compound, space group, system, method, remark, result
"initially bare Si(100), with buckled dimers (p(2×2)), after adsorbing 5.1 HBr per nm²", -, 1.18 nm² cell, r2SCAN+rVV10, "a rebuilt layer, which a real surface needn't reach", mean Bader charge before the modification (surface Si bonded to 1 H of the added atoms) -0.20 e; mean Bader charge after the modification (surface Si bonded to 1 H of the added atoms) 0.76 e; mean length of the intact back bonds to Si before the modification (surface Si bonded to 1 H of the added atoms) 2.354 Å; mean length of the intact back bonds to Si after the modification (surface Si bonded to 1 H of the added atoms) 2.363 Å
rhodium silicide (RhSi), Pnma, Cd-on-Rh substitution, r²SCAN, -, Bader charge of Cd 0.25 e; magnetic moment of Cd 0 μB; relaxation volume 8.4 Å³; shortest Cd-Si distance 2.55 Å; shortest Cd-Rh distance 2.78 Å
rock-salt zirconium nitride, Fm-3m, Rh-on-Zr substitution, r²SCAN, not checked against measurements, relaxation volume 2.5 Å³; slope of the formation energy with tensile biaxial strain in the (001) plane -66 meV/%; slope of the formation energy with tensile strain under uniaxial stress along [100] -27 meV/%
clean InSb (110), -, "reaction H2O(g) → OH* + H* (dissociative adsorption; OH goes to the In atom and H to the Sb atom) at two bonded surface atoms (bare In and bare Sb), periodic surface cell, 1.80 nm²", ωB97M-V//r2SCAN+rVV10, not checked against measurements, adsorption energy before reaction (negative if bound) -0.73 eV; reaction energy (from the separated reactants to the product) 0.39 eV
"near-interface As dangling bond backed by Al, Ga and In (one each) in an Al2O3 on As-terminated In0.5Ga0.5As(001) stack", -, "1.0 Å into the In0.5Ga0.5As from interface 2, the lower As-terminated (001) face of In0.5Ga0.5As against Al2O3, total charge 0, reaction: As-H + HCl → As-Cl + H2", HSE06, one path at one site in one model; an end point may not be fully relaxed; not checked against measurements, energy of the initial state relative to the neutral passivated site alone and HCl in the gas 1.56 eV; reaction energy from separated reactants to separated products 0.43 eV
α-quartz SiO2(0001) with 9.7 F per nm², -, "O atom (bonded to H and C, and to Si of the surface; donating an H bond to F) of intact adsorbed MeOH, coverage 0.70 per nm²", HSE06 ΔSCF on r2SCAN+rVV10 geometries, not checked against measurements, core-level O 1s binding-energy shift (relative to O bonded to H and C in gaseous MeOH) 1.17 eV
zircon-type ZrSiO4, -, "N-on-O substitution neighboring an Y-on-Zr substitution, charge 0, spin 1, about Cs symmetry, nucleus: O with 1 Si at 1.58 Å, 1 Zr at 2.16 Å and 1 Y at 2.38 Å, 2.61 Å from the atom with the most spin", r2SCAN on HSE06 geometries, -, quadrupole coupling eQVzz/h of ¹⁷O -2.76 MHz; net spin on the atom (in its Voronoi cell) 0.051 electrons
"amorphous multicomponent oxide with In, Ga and Zn cations in a mole ratio of 1:3:6", -, "In atom (with a share of the trapped electrons; neighbours O at 2.07, 2.18, 2.27 and 2.44 Å; nearest metal Ga at 2.59 Å; 2.16 Å from the defect) at an O vacancy holding one H (charge -1; as H on metal; the missing O was bonded to 1 In, 1 Ga and 2 Zn; nearest metals Zn at 1.9 Å, Zn at 2.0 Å, Ga at 2.0 Å, In at 2.2 Å and Zn at 2.8 Å)", LAK ΔSCF on r2SCAN geometries, "not checked against measurements; a learned potential made the glass; it may ionize in a larger cell; metals trap two of the electrons, and in HSE06 such forms are almost never as stable as charge +1; without the cell's charged background, about 0.2 eV higher per unit of positive charge", core-level In 3d binding-energy shift (relative to its element's mean in the defect-free film) -0.66 eV